Calculated properties

a C dangling bond (backed by three Si) with added OH near the interface of Al2O3 on 4H-SiC(0001) (4H-SiC(000-1) C-face/Al₂O₃, interface no. 2, 1.1 Å on the semiconductor side) was studied in HSE06 (remark: one site in one model; the passivant also bonds to other atoms; the passivant doesn't stay bonded at the defect; the defect moves or rebonds away from this site; its depth differs with its charge), where its net spin moment (charge state +1) equals 1 μB and its largest Hirshfeld spin of one atom, on C (charge state +1) equals 0.15 μB.

interstitial O near the interface of amorphous SiO2 on amorphous InGaZnO4 (1.2 Å into the amorphous InGaZnO4 from interface 1, bonded to 1 In + 1 O at charge +2, bonded to 2 Ga + 1 In at charge -2) was studied in HSE06 (remark: one site in one model), where its net spin moment (charge state +2) equals 2 μB, its length of the O atom's shortest bond, to O (charge state +2) equals 1.190 Å, its intrinsic atomic orbital (IAO) charge of the O atom (charge state +2) equals 0.02 e and its largest Hirshfeld spin of one atom, on O (charge state +2) equals 0.99 μB.

an S vacancy near the interface of an amorphous HfO₂ layer on a MoS₂ monolayer (1.5 Å inside the 1L-MoS₂ from interface 1, site with 3 bonds to Mo) was studied in HSE06+D3(BJ) (remark: one site in one model), where its net spin moment (charge state -2) equals 2 μB, its shortest distance across the vacancy, Mo-Mo (charge state -2) equals 3.15 Å and its largest Hirshfeld spin of one atom, on Mo (charge state -2) equals 0.68 μB.

Within HSE06, As on Ga's site with added H near the interface of Al2O3 on cation-terminated In0.5Ga0.5As(001) (9.3 Å inside In₀.₅Ga₀.₅As from interface 2, where its bottom cation-terminated (001) surface meets Al₂O₃) (remark: one site in one model) is found to have a net spin moment (charge state -1) of 0.00 μB.

V_Si near the Al₂O₃/Si(001) interface (3.0 Å into the Si from interface 2, the lower (001) face of Si against Al2O3, at a site bonded to 4 Si) was studied in HSE06 (remark: one site in one model), where its net spin moment (charge state +2) equals 0.00 μB and its shortest distance across the vacancy, Si-Si (charge state +2) equals 2.76 Å.

interstitial H near the interfaces of the ZrO₂/SiO₂ stack on Si(001) (depth 1.4 Å into a-ZrO₂ from the second SiO₂–ZrO₂ interface (interface 3), q = +1: 1 O neighbours, q = -1: 2 Zr neighbours) was studied in HSE06 (remark: one site in one model), where its net spin moment (charge state +1) equals 0.00 μB, its length of the H atom's shortest bond, to O (charge state +1) equals 0.976 Å and its intrinsic atomic orbital (IAO) charge of the H atom (charge state +1) equals 0.39 e.

an As vacancy near the interface of pseudomorphic Al₀.₂₅Ga₀.₇₅As on GaAs(001) (0.7 Å deep in GaAs, measured from interface 1, 4-fold coordinated by Ga) was studied in HSE06 (remark: one site in one model), where its net spin moment (charge state 0) equals 1 μB, its shortest distance across the vacancy, Ga-Ga (charge state 0) equals 2.88 Å and its largest Hirshfeld spin of one atom, on Ga (charge state 0) equals 0.32 μB.

one N₂ molecule on suspended single-layer 1H-WS₂ containing an S divacancy made of one vacancy per face, as close together as possible (dissociated and chemically bound to the sheet) was studied in r2SCAN+rVV10 (remark: one such state, which may not be the lowest), where its net spin moment equals 0.00 μB.